Calculated properties

compound & space group & functional & result & experiment \\
\hline
D024 Pd₃Hf & - & r2SCAN & mass density 13.10 g/cm³; formation energy with respect to competing phases -121 meV per atom; cohesion energy 5.55 eV atom⁻¹; DOS at EF 0.15 per eV per atom & - \\
ordered Ba₀.₅Sr₀.₅NiO₃ & P6̄m2 & r2SCAN+rVV10 & mass density 5.87 g/cm³; cohesion energy 5.08 eV atom⁻¹ & - \\
NaO₂ (sodium hyperoxide) & Cmcm & r2SCAN & mass density 2.58 g/cm³; formation energy with respect to competing phases -47 meV per atom; cohesion energy 3.13 eV atom⁻¹ & NaO2 (Fm-3m): density 2.2 g/cm³ \\
ordered Rb₀.₅Na₀.₅DyO₂ & P6₃/mmc & r2SCAN & mass density 6.73 g/cm³; formation energy with respect to competing phases 6 meV per atom & - \\